Simulation summary

Calculations on MnGeTe3 (R-3) (non-spin-polarized) with r²SCAN+rVV10 yield a theoretical band-gap energy of 0.00 eV. Calculations on Ni3In (Pm-3m) (shear strain of +1.8% between the [110] and [001] directions) with DFT-PBEsol yield an average DOS within approximately ±0.2 eV of the Fermi level of 1.037 states/eV per atom, a mean magnitude of the group velocity on the Fermi surface of 2.308 10⁵ m/s, a DOS spin polarization near EF of -45.99 %, a highest spin magnetic moment among all atomic sites of 0.256 Bohr magnetons, a strain energy per atom of 1.283 meV atom⁻¹ and a τ of 1.938 GPa. With DFT-PBEsol, we obtain for AuRhGeS4 (Imma) a cell volume per atom of 18.2 Å^3/atom. With M11, we obtain for YAlCO (R-3m) a theoretical minimum direct energy gap of 7.022 eV.